r²SCAN predicts that heavily Tl-doped 4H-SiC (P6_3mc) with 2.78% substitution on the Si sublattice (1.3×10²¹ cm⁻³) (neutral impurity under periodic boundary conditions, hexagonal-layer site surrounded by 4 C, site-symmetry group 3m, cell held at the undoped r2SCAN lattice, without spin-orbit coupling) (remark: not checked against measurements; another form is close in energy, and other methods may prefer it) has a doping-induced conduction band edge shift (aligned at the host cores) of 0.111 eV, a spectral weight P_Km(k) of the conduction band edge state of 95 %, a thallium character of the conduction band edge of 1.4 % and an exchange splitting of the conduction band minimum (minority minus majority spin) of 0.014 eV.